Calculated properties

1. interstitial H in amorphous In-Ga-Sn-Zn oxide (In:Ga:Sn:Zn = 2:1:1:2), 17 sampled sites that can trap electrons, Fermi level at the conduction band minimum: HSE06 (relaxed in HSE06) (remark: a learned potential made the glass; not checked against measurements) site fraction with stable q = +1 100 %